Computed values

We ran GGA-PBEsol on ZrVAl2 (P4/mmm) (on the lattice of TiVAl2) and found that its c-axis electron-phonon resistivity at 300 K is 19.91 μΩ-cm, its electron-phonon coupling parameter is 0.498 and its electron mean free path λ (300 K) is 6.499 nm.
When 1T-vanadium diselenide (-0.8% biaxial strain in the (0001) plane) is calculated with rVV10, the lowest Γ-point phonon frequency excluding acoustic modes (imaginary reported as negative) is 136.4 cm⁻¹.
When Cr<sub>4</sub>Pd (No. 69) is calculated with MACE-MPA-0 (machine-learned potential), the highest zone-center phonon frequency of the computed cell is 286.4 cm⁻¹.
When F<sub>6</sub>NiPt (No. 148) (+0.75% biaxial strain in the (10-10) plane) is calculated with GGA-PBEsol (remark: without LO-TO splitting), the top zone-centre optical mode is 554 cm⁻¹.